First-principles data

LaZn$_{2}$ (P6/mmm), at 3 GPa
functional: PBE
density of states within about 0.2 eV of the Fermi level: 0.652 states/eV per atom
mean Fermi velocity: 5.037 10⁵ m/s

fcc nickel
functional: PBEsol
magnetic moment: 0.63 μB per atom
lab value: saturation moment per atom = 0.606 μB (fcc, 0 K)